First-principles data

With DFT-PBEsol, we obtain for the (110) face of Ca2YAg in P4mm (7.7 Å thick film) (remark: doubtful) a mean density of states in a window of roughly ±0.2 eV centred on E_F of 1.229 states/eV per atom.
Calculations on Sb substituting for Si in BaIr4Si4 in I4/m (1 in 12) with MS-PBEl (remark: doubtful: it includes the strain energy of another functional's geometry) yield a substitution energy E_sub of 1.88 eV.
Calculations on the neutral point defect V(Hf) in Hf2RuSi2 in P4/mbm (30-atom supercell, elemental reference states) with DFT-PBEsol yield a formation energy E_f of 3.93 eV.
Calculations on Ta5Al6 in Cmmm with vdW-DF-cx (remark: doubtful: it includes the strain energy of another functional's geometry) yield an E_form of -0.15 eV/atom.
Calculations on LiZrRhPb in F-43m with DFT-PBEsol yield an average electron effective mass of 2.63 mₑ.
With DFT (LDA), we obtain for the neutral point defect V(Al) (next to 2 N) in Ga6Al2N5As3 in P1 (32-atom supercell, elemental reference states) (remark: doubtful: it includes the strain energy of another functional's geometry) a formation energy E_f of 2.47 eV.
Calculations on the (001) surface of Mg6Ga5Al in Immm (19.2 Å film) with SCAN+rVV10 (remark: doubtful: it includes the strain energy of another functional's geometry) yield an E_surf of 0.88 J m⁻².
With PBE0-1/3, we obtain for the neutral point defect P(Al) (4-fold site) in Al2NP in Pmn21 (supercell of 32 atoms) a computed width of the largest electronic gap close to E_F of 2.692 eV and a computed ε(lowest unoccupied) − ε(highest occupied) of 2.692 eV.